Simulation summary

Within r2SCAN+rVV10, LaScAs [P4/nmm] is found to have an optical absorption per unit volume of a small spherical particle in water between 400 and 700 nm of 15 μm²/μm³ and an optical absorption per unit volume of a small spherical particle in water between 700 and 1350 nm of 7.7 μm²/μm³.
Within r²SCAN, SrRhIrSn₂ [P4/nmm] is found to have an optical absorption per unit volume of a small spherical particle in water between 400 and 700 nm of 26 μm²/μm³ and an optical absorption per unit volume of a small spherical particle in water between 700 and 1350 nm of 5.3 μm²/μm³.
Within r²SCAN, Zr₄AgAuC₂ [Amm2] is found to have an optical absorption per unit volume of a small spherical particle in water between 400 and 700 nm of 17 μm²/μm³ and an optical absorption per unit volume of a small spherical particle in water between 700 and 1350 nm of 6.2 μm²/μm³.
Within r2SCAN+rVV10, Sr₄Sb₃ [I4̄3d] is found to have an optical absorption per unit volume of a small spherical particle in water between 400 and 700 nm of 8.0 μm²/μm³ and an optical absorption per unit volume of a small spherical particle in water between 700 and 1350 nm of 9.9 μm²/μm³.
Within r²SCAN, La₂Ir₃PtSb₄ [P4̄m2] is found to have an optical absorption per unit volume of a small spherical particle in water between 400 and 700 nm of 16 μm²/μm³ and an optical absorption per unit volume of a small spherical particle in water between 700 and 1350 nm of 8.4 μm²/μm³.
YSc₃Ga₄ [P4/mmm] was studied in r²SCAN, where its optical absorption per unit volume of a small spherical particle in water between 400 and 700 nm equals 12 μm²/μm³ and its optical absorption per unit volume of a small spherical particle in water between 700 and 1350 nm equals 3.5 μm²/μm³.
Within r²SCAN, Ta₄BAs [P4/mcc] is found to have an optical absorption per unit volume of a small spherical particle in water between 400 and 700 nm of 12 μm²/μm³ and an optical absorption per unit volume of a small spherical particle in water between 700 and 1350 nm of 4.4 μm²/μm³.
Zr₄TcZn₃ [P4/mmm] was studied in r²SCAN, where its optical absorption per unit volume of a small spherical particle in water between 400 and 700 nm equals 11 μm²/μm³ and its optical absorption per unit volume of a small spherical particle in water between 700 and 1350 nm equals 4.5 μm²/μm³.
Sc₁₁Cu₄Al₉ [Cmmm] was studied in r²SCAN, where its optical absorption per unit volume of a small spherical particle in water between 400 and 700 nm equals 16 μm²/μm³ and its optical absorption per unit volume of a small spherical particle in water between 700 and 1350 nm equals 5.2 μm²/μm³.
YbPdSb [Pnma] was studied in r²SCAN, where its optical absorption per unit volume of a small spherical particle in water between 400 and 700 nm equals 14 μm²/μm³ and its optical absorption per unit volume of a small spherical particle in water between 700 and 1350 nm equals 10 μm²/μm³.
Within r²SCAN, LaYAuGa [F4̄3m] is found to have an optical absorption per unit volume of a small spherical particle in water between 400 and 700 nm of 20 μm²/μm³ and an optical absorption per unit volume of a small spherical particle in water between 700 and 1350 nm of 6.1 μm²/μm³.
SrMg₃ [Fm3̄m] was studied in r²SCAN, where its optical absorption per unit volume of a small spherical particle in water between 400 and 700 nm equals 19 μm²/μm³ and its optical absorption per unit volume of a small spherical particle in water between 700 and 1350 nm equals 5.3 μm²/μm³.
LaSiF [Cmcm] was studied in r²SCAN, where its optical absorption per unit volume of a small spherical particle in water between 400 and 700 nm equals 15 μm²/μm³ and its optical absorption per unit volume of a small spherical particle in water between 700 and 1350 nm equals 2.9 μm²/μm³.
MnCo₂ [I4/mmm] was studied in r²SCAN, where its optical absorption per unit volume of a small spherical particle in water between 400 and 700 nm equals 14 μm²/μm³ and its optical absorption per unit volume of a small spherical particle in water between 700 and 1350 nm equals 5.7 μm²/μm³.
Within r²SCAN, BaAl2Ge2 [I4/mmm] is found to have an optical absorption per unit volume of a small spherical particle in water between 400 and 700 nm of 4.9 μm²/μm³ and an optical absorption per unit volume of a small spherical particle in water between 700 and 1350 nm of 2.4 μm²/μm³.
EuAg2Si2 [I4/mmm] was studied in r²SCAN, where its optical absorption per unit volume of a small spherical particle in water between 400 and 700 nm equals 19 μm²/μm³ and its optical absorption per unit volume of a small spherical particle in water between 700 and 1350 nm equals 9.7 μm²/μm³.
Within r2SCAN+rVV10, Ba₄Bi₃ [I4̄3d] is found to have an optical absorption per unit volume of a small spherical particle in water between 400 and 700 nm of 12 μm²/μm³ and an optical absorption per unit volume of a small spherical particle in water between 700 and 1350 nm of 6.1 μm²/μm³.
LaY₃Rh₄ [R3̄m] was studied in r²SCAN, where its optical absorption per unit volume of a small spherical particle in water between 400 and 700 nm equals 20 μm²/μm³ and its optical absorption per unit volume of a small spherical particle in water between 700 and 1350 nm equals 6.5 μm²/μm³.
Ru2ZrSi [Cmcm] was studied in r²SCAN, where its optical absorption per unit volume of a small spherical particle in water between 400 and 700 nm equals 9.8 μm²/μm³ and its optical absorption per unit volume of a small spherical particle in water between 700 and 1350 nm equals 3.3 μm²/μm³.
Within r²SCAN, Ca₃Au₂Sb [P3̄m1] is found to have an optical absorption per unit volume of a small spherical particle in water between 400 and 700 nm of 22 μm²/μm³ and an optical absorption per unit volume of a small spherical particle in water between 700 and 1350 nm of 5.2 μm²/μm³.
MgNiGa₄ [Cmcm] was studied in r²SCAN, where its optical absorption per unit volume of a small spherical particle in water between 400 and 700 nm equals 9.5 μm²/μm³ and its optical absorption per unit volume of a small spherical particle in water between 700 and 1350 nm equals 3.1 μm²/μm³.
Pt₉Zn₂Sn [P4/mmm] was studied in r²SCAN, where its optical absorption per unit volume of a small spherical particle in water between 400 and 700 nm equals 11 μm²/μm³ and its optical absorption per unit volume of a small spherical particle in water between 700 and 1350 nm equals 4.3 μm²/μm³.
Hf₃NiIr₂ZnAl₂ [Amm2] was studied in r²SCAN, where its optical absorption per unit volume of a small spherical particle in water between 400 and 700 nm equals 13 μm²/μm³ and its optical absorption per unit volume of a small spherical particle in water between 700 and 1350 nm equals 4.9 μm²/μm³.
Within r²SCAN, manganese diboride (MnB₂) [Immm] is found to have an optical absorption per unit volume of a small spherical particle in water between 400 and 700 nm of 8.7 μm²/μm³ and an optical absorption per unit volume of a small spherical particle in water between 700 and 1350 nm of 3.8 μm²/μm³.